Computed values

ordered ZrSn0.5Ge0.5Te (P-4m2) | r²SCAN | states at the Fermi level per eV per atom of its element (Te 5p): 0.041